When a Cl atom (in Cl3Hf; bonded to Hf, and to Ge of the surface) of the adsorbed product of the step HfCl4 → HfCl3* + Cl* on bare Ge(100), with buckled dimers (p(2×2)) (coverage 0.78 per nm²) is calculated with HSE06 ΔSCF on r²SCAN+rVV10 geometries (remark: its lab check passed, but had no case like this; the product may have lower forms), the BE(Cl 2p3/2) relative to E_vac of the surface prior to adsorption (single-line experimental calibration) is 204.16 eV.
We ran a collision-limit estimate on PBE0-D3(BJ) on the gas-phase reaction GaMe2Br → GaMeBr + Me (remark: not checked against measurements) and found that its upper-bound log10 k(p→∞) at 200 °C, with k in s⁻¹ is -14.9, its upper-bound log10 k(p→∞) at 300 °C, with k in s⁻¹ is -9.1 and its upper-bound log10 k(p→∞) at 400 °C, with k in s⁻¹ is -5.0.
We ran HSE06 hybrid DFT on substitutional N on the O site in quartz (SiO2) (P3_221) (μ_tot(q = 0) = 1 μB, μ_tot(q = -1) = 0 μB) (remark: such energies were too low in their lab check) and found that its vertical luminescence energy for conduction-band electron capture, initial defect charge 0 is 2.73 eV, its vertical photoionization energy for electron emission from charge state -1 is 5.38 eV, its Eem for hole capture at q = -1 (vertical, if radiative) is 2.45 eV and its vertical optical transition energy for hole ionization at q = 0 is 5.10 eV.
When a K interstitial in wurtzite ZnO (P6_3mc) is calculated with r²SCAN with HSE06 band edges + a hydrogenic model with r²SCAN's band mass (remark: a lower state may be missing; the host's gap may be too narrow), the charge-state transition level (1+/0) referenced to the VBM is 2.51 eV and the charge-state transition level (1+/0) under the CBM is 0.03 eV.
We ran RPBE//rev-vdW-DF2 on the reaction TaCp(CO)4* → TaCp(CO)3* + CO* on Al-terminated Al3Ta(110) (remark: the reactant is unbound in this method, so this means little) and found that its forward activation barrier from the adsorbed reactant is 0.24 eV.
When Cl on O's site in amorphous In-Ga-Zn oxide (In:Ga:Zn = 3:1:1) (at an O site originally bonded to Ga at 1.83 Å, In at 2.07 Å, In at 2.20 Å, Fermi level at the conduction band minimum, against ½Cl2 and ½O2) is calculated with DD-PBE0 (remark: a learned potential made the glass; not checked against measurements; one site in one model; includes a lasting rearrangement of the glass), the formation energy at charge -1 is 3.15 eV.
When trichloro(cyclopentadienyl)hafnium adsorbed on non-crystalline HfO2 with 6.7 surface OH groups per square nanometer (slab cell with a surface area of 1.19 nm²) is calculated with ωB97M-V//r²SCAN+rVV10 (remark: not checked against measurements; one patch of a glass that a learned potential made), the non-dissociative adsorption energy (negative if bound) is -2.57 eV.
We ran transition-state theory on rev-vdW-DF2//r²SCAN+rVV10 on the reaction HfCp(NMe2)3 → C11H22HfN3* + H* (by C-H scission; HfCp(NMe2)3 = (cyclopentadienyl)tris(dimethylamido)hafnium) at a full inhibitor layer of butanethiol (bound by BuSH → C4H9S* + ½ H2; 6.1 per nm²), less one molecule per cell, on bare Cu(111) (1.48 nm² cell, gas at 10 Pa) (remark: not checked against measurements; a product has no bond to the surface, and might desorb; a surface atom is drawn up, over an unknown barrier; an unconfirmed saddle; assumes that the H is carried off; with estimated vibrations) and found that its log10 of the net rate per site in s⁻¹ at 150 °C, for this reaction in the absence of competing ones is -25.5, its log10 of the net rate per site in s⁻¹ at 250 °C, for this reaction in the absence of competing ones is -21.1 and its log10 of the net rate per site in s⁻¹ at 350 °C, for this reaction in the absence of competing ones is -18.1.
When an H atom (neighbours In at 1.71 Å (which has 3 O); nearest O at 3.06 and 3.21 Å) at an O vacancy holding two H (charge 0; as two H on metals; the missing O was bonded to 2 In and 1 Zn; nearest metals In at 2.1 Å, In at 2.5 Å, Zn at 2.5 Å, Zn at 2.6 Å and Zn at 3.7 Å) in amorphous InGaZnO4 of low density (4.75 g/cm³) is calculated with r2SCAN meta-GGA (remark: such values missed their lab check, which had only other elements; a learned potential made the glass), the NQCC C_Q for ²H is 0.063 MHz and the asymmetry ηQ of the quadrupole coupling tensor is 0.04.
When dissociative electron ionisation of an isolated TiOI2 molecule into TiOI⁺, atomic iodine and 2 outgoing electrons is calculated with CCSD(T)//ωB97X-D3(BJ) (remark: not checked against measurements; some of this molecule's thresholds have a large triples correction; includes a large, rough spin-orbit shift), the thermodynamic energy threshold E_thr at 0 K is 10.90 eV.
When Fe on In's site in In3AlAs4 (P-43m) (an ordered alloy) is calculated with HSE06 hybrid DFT (remark: this method missed its lab check on levels), the PL FWHM (300 K, electron capture, initial charge 0) is 0.20 eV.
We ran r²SCAN+rVV10 on a rearranged form of amorphous Si3N4 with F and NH, after replacing 5.2 N per nm² by 3 F each (1.16 nm² cell) (remark: a rebuilt layer, which a real surface needn't reach; one patch of a glass that a learned potential made) and found that its vacuum potential energy step change from the unmodified surface, relative to the deep-slab potential is 1.34 eV.
We ran PBE0-D3(BJ)//ωB97X-D3(BJ) on the dissociative (e,2e) reaction of gas-phase CH2I leading to neutral CH2 and the I⁺ ion (remark: not checked against measurements) and found that its thermodynamic energy threshold E_thr at 0 K is 13.22 eV.
We ran RPBE//rev-vdW-DF2 on Si2Cl6* → SiCl2SiCl3* + Cl* on the Si-terminated CoSi2(111) surface and found that its ETS relative to the gas-phase reactant is 1.71 eV.
When the reaction Hf(NEtMe)4 → Hf(NEtMe)3* + NEtMe* (Hf(NEtMe)4 = tetrakis(ethylmethylamido)hafnium) at a full inhibitor layer of butanal (bound by butanal → C4H7O* + ½ H2; 3.8 per nm²), less one molecule per cell, on bare Ru(0001) (1.57 nm² cell) is calculated with r²SCAN+rVV10, the Bader atomic charge of the Ru atom taking part in the reaction, at the transition state is 0.21 e, the Bader atomic charge of the Hf atom taking part in the reaction, at the transition state is 2.46 e and the Bader atomic charge of the N atom taking part in the reaction, at the transition state is -1.08 e.
We ran ωB97M-V//ωB97X-D3(BJ) on the gas-phase dissociative ionization e⁻ + TaCl5(PMe3) → TaCl4(PMe3)⁺ + Cl + 2 e⁻ (remark: not checked against measurements) and found that its thermodynamic energy threshold E_thr at 0 K is 10.18 eV.